According to GLLB-SC, CuLiO (I4/mmm) (+3.38% shear strain between [110] and [001]) has a computed band gap of 2.78 eV.
In the lab, Mg2Ge (Fm-3m) shows a band gap of 0.54 eV (antifluorite, 298 K, indirect). At the HSE03 level, cubic magnesium germanide shows a computed band gap of 0.41 eV.
At the PBE level, ZrNb₂O₆ (Immm) (-0.75% biaxial strain in the (001) plane) shows a computed band gap of 0.00 eV.
At the PBEsol level, ordered Nb₀.₅Ta₀.₅N (Pmm2) shows a computed band gap of 0.00 eV.
At the HSE06 level, a sheet of GeSb2STe3 (+1.6% uniaxial strain along a shortest lattice vector, other dimensions held) shows a computed band gap of 0.36 eV.
According to PBE+D3(BJ), anticotunnite cesium selenide has a computed band gap of 1.98 eV.
According to PBEsol, Al5PAs2Sb2 (Imm2) (on the lattice of Ga5PAs2Sb2) has a computed band gap of 0.57 eV.
According to PBE+D3(BJ), Ga₃Sr (Pm3̄m) has a computed band gap of 0.00 eV.
According to r²SCAN, VZrP (Pnma) (-0.5% biaxial strain in the (100) plane) has a computed band gap of 0.00 eV.
As measured, GaAs (F-43m) at ambient pressure has a band gap of 1.42 eV (300 K, bulk). At the PBEsol level, zinc-blende GaAs (F-43m) (at 3 GPa) shows a computed band gap of 0.73 eV.
At the r²SCAN level, ZrAl₂SrO₆ (R32) shows a computed band gap of 4.01 eV.
At the LDA level, AlGa₂Sb₃ (Pm) (-1% uniaxial strain along [001]) shows a computed band gap of 0.18 eV.
At the PBEsol level, ScLaSi2O7 (C2) (on the lattice of ScInSi2O7) shows a computed band gap of 4.91 eV.
At the HSE06@PBE level, HfGeO₄ (hafnium germanate) (Pmmn) shows a computed band gap of 3.16 eV.
Measurements on AlPO4 (phase not stated) find an optical gap of 8.1 eV. At the HSE06@PBE level, AlPO4 (I-4) shows a computed band gap of 7.56 eV.
At the RPBE level, HgAuNa (P6̄m2) shows a computed band gap of 0.00 eV.
At the PBEsol level, Co₃S₄ (tricobalt tetrasulfide) (Fd3̄m) (-0.75% biaxial strain in the (110) plane) shows a computed band gap of 0.00 eV.
According to PBEsol0, Si₃Ge₂Sn (P3m1) has a computed band gap of 1.25 eV.
Measurements on BN (phase not stated) find a band gap of 6.4 eV (300 K, indirect). At the HSE06@PBE level, BN (boron nitride) (Fmm2) shows a computed band gap of 4.61 eV.
According to PBEsol, B₂NAs (Pm) (+1.5% shear strain between [001] and [010]) has a computed band gap of 0.00 eV.
According to PBE0@PBE, SnCl₄ (tin tetrachloride) (P2/c) has a computed band gap of 4.37 eV.
At the HSEsol level, a sheet of NiIBr shows a computed band gap of 2.20 eV.
At the PBE level, NaLiClI (R3m) (at 2 GPa) shows a computed band gap of 3.37 eV.
At the rev-vdW-DF2 level, ordered GeS₀.₂₅Se₀.₅Te₀.₂₅ (Pm) (-1% uniaxial strain along [100]) shows a computed band gap of 0.61 eV.